Calculations on monoclinic C10Br8N2 in P21/c with LDA yield a formation energy of 0.36 eV atom⁻¹. With PBEsol, we obtain for CdZn2S2Se in R3m a bulk elastic modulus of 66 GPa. Calculations on Mo2SSe3 in P3m1 (+3% biaxial strain in the (0001) plane) with PET-OMat-S+D3(BJ) (machine-learned potential) yield a strain energy per atom of 23.14 meV/atom and an average in-plane stress (tensile positive) of 6.247 GPa. With r2SCAN, we obtain for tetragonal Ti5Co4W in P4/mmm (remark: doubtful: the cells may be in different spin or electronic states, so their differences needn't come from the stated change) a cell volume per atom of 13.5 Å3/atom. Calculations on trigonal MoTiW2Te8 in P3m1 (+1.6% strain applied along the [1-100] axis) with rev-vdW-DF2 yield a density of states within about 0.4 eV of the Fermi energy of 0.308 states/eV per atom, a strain energy per atom of 1.752 meV/atom and a longitudinal stress in uniaxial tension (+) or compression (−) of 1.457 GPa. Calculations on tetragonal TiHfSr2Se6 in P4mm (P = 1.5 GPa) with PBEsol yield a cell volume per atom of 25.5 Å3/atom. Calculations on trigonal ZnPbS2O8 in P-3 with LDA yield a calculated E_g^dir of 4.682 eV. With rev-vdW-DF2, we obtain for TiHfZrTaSe8 in Cm (at 1 GPa) a calculated bandgap of 0.00 eV.